Computed values

HSE06 predicts that the (110) surface plane of monoclinic K2OsBr6 (potassium hexabromoosmate) (space group C2/m) (film 11.7 angstroms in thickness) has a largest atomic spin magnetic moment of 1.474 μB.
MGGAC predicts that the (110) surface of CuMoO4 (space group Cmcm) (9.6 Å film) (remark: doubtful: differences from other cells or methods may come from unequal k-meshes, smearings or other settings) has a largest atomic spin magnetic moment of 0.707 μB.
vdW-DF predicts that cubic Mn2CoAl intermetallic (space group F-43m) (remark: doubtful: the moment doesn't fit the electron count, so bands are partly filled on this k-mesh) has a largest atomic spin magnetic moment of 3.243 μB.
HSE12 gives the (001) surface plane of triclinic Mn2CuAs2O8 (space group P-1) (film 6.2 angstroms in thickness) a largest atomic spin magnetic moment of 4.296 μB.
r²SCAN gives P substituting for S (site 2 of 5) in MgCd4S5 (space group Cm) (1 in 15) a largest atomic spin magnetic moment of 0.299 μB.
r²SCAN predicts that the (100) surface plane of tetragonal EuHBr (europium hydride bromide) (space group P4/nmm) (film 8.1 angstroms in thickness) has a largest atomic spin magnetic moment of 6.596 μB.
r2SCAN+D3(BJ) gives a Mo-on-Ta substitution in orthorhombic bismuth tantalum oxide (Bi3TaO7) (space group C222_1) (1/4 substitution) (remark: doubtful: differences from other cells or methods may come from unequal k-meshes, smearings or other settings) a largest atomic spin magnetic moment of 0.527 μB.
HSE06+D3(BJ) gives tetragonal NdOI (space group P4/nmm) a largest atomic spin magnetic moment of 2.838 μB.